First-principles data

r2SCAN meta-GGA predicts that neutral Pt_Hf in tetragonal AlPt5Hf (P4/mmm) (28-atom cell, from the pure elements) has a formation enthalpy of 5.5 eV.

GAM gives cubic W (wolfram) (Pm-3n) a computed energy band gap of 0.0 eV. As measured, it has a band gap of 0 eV (β, a metal, no gap).

TM predicts that a neutral Cr-on-Sb antisite in CrMnSb2O8 (Cmmm) (24-atom cell) (remark: not the ground state) has a computed energy separation between the highest filled and lowest empty states of 0.000 eV.

r2SCAN+SOC gives tetragonal ZnNiHf2N (100) (P4/nmm) (10.2 Å film) (remark: doubtful: it includes the strain energy of another functional's geometry) a surface formation energy of 1.8 J m⁻².